Computed values

ZrTiAg (I4mm) by EAM (force field) → average volume per atom 19.6 Å³/atom
Ca₄BaTe₅ (#139), on the lattice of Ca4PbTe5 by HSE06 hybrid DFT → theoretical direct band gap 2.014 eV
MgLaSn (P63/mmc) by r2SCAN+SOC → theoretical band gap 0.00 eV
Ba₂InO₃F (#129), +1% biaxial strain in the (001) plane by GGA-PBEsol (remark: without LO-TO splitting) → highest-frequency Γ mode without LO–TO splitting 562 cm-1